First-principles data

HfZr₃N₄ (hafnium zirconium nitride) in P6̄m2, no. 187, (112̄0) slab, 4.7 Å film / vdW-DF / workfunction 3.09 eV
β-SbO2 in C2/c, (100) surface, 8.7 Å film / DFT-HSE06 (remark: doubtful: the k-mesh, or the interpolation on it, may be too coarse) / workfunction 7.80 eV
YInN₂ (yttrium indium nitride) in P4/mmm, no. 123, (110) slab, 7.1 Å film / DFT-PBE / workfunction 3.67 eV
Ag-Al compound AgAl₅ in C2/m, no. 12, (100) slab, 7.0 Å film / DFT-PBEsol / workfunction 4.06 eV
Au-Cu-Sn compound AuCuSn₂ in Pnnm, no. 58, (100) slab, 10.5 Å film / DFT-PBEsol / workfunction 4.55 eV
TaVC (tantalum vanadium carbide) in P3m1, no. 156, (112̄0) slab, 7.5 Å film / DFT-PBE / workfunction 3.56 eV
Ti-W compound TiW in P2₁/m, no. 11, (001) slab, 15.4 Å film / DFT-PBE / workfunction 2.73 eV
ScNbC₂ (scandium niobium carbide) in R3̄m, no. 166, (112̄0) slab, 4.8 Å film / DFT-r2SCAN / workfunction 3.81 eV
L11 CuPt(101̄0) in R3̄m, no. 166, 5.5 Å film / DFT-PBE / workfunction 5.07 eV
Co-Ag compound CoAg in P6̄m2, no. 187, (112̄0) slab, 4.1 Å film / RPBE / workfunction 4.19 eV
Ag-Cu-Sn compound Ag₂CuSn in Pm, no. 6, (010) slab, 6.9 Å film / DFT-PBEsol / workfunction 4.57 eV
In₂PAs, thin (112̄0)-oriented layer, about 10 Å thick ({110} on the underlying cubic axes) / DFT-PBEsol / workfunction 4.59 eV
TiVSi₄ (titanium vanadium silicide) in P2/c, no. 13, (010) slab, 16.9 Å film / DFT-PBEsol / workfunction 3.90 eV
L10-ordered GaMn(110), 13.4 Å film / DFT-PBEsol / workfunction 4.66 eV
tistarite (Ti₂O₃), (0001) slab, 7.0 Å film / DFT-r2SCAN / workfunction 3.33 eV [experiment: Ti2O3 (R-3c): work function 3.9 eV (single crystal, (10-12) face, UHV cleaved)]
GaTe, Sb substituting for Te in a sheet, 1 in 18 / AM05 (remark: doubtful) / workfunction 4.85 eV